| Formula | Symmetry | Method | Result |
|---|---|---|---|
| AgCo(SeO3)2 | Pna2_1, No. 33 | HSE06 | calculated direct band gap 2.87 eV; calculated electronic band gap Eg with SOC included 2.86 eV |
| Ga2SnS4 | Cccm, No. 66 | HSE06 | calculated direct band gap 2.58 eV; calculated electronic band gap Eg with SOC included 2.48 eV; calculated minimum direct band gap with spin-orbit coupling 2.48 eV |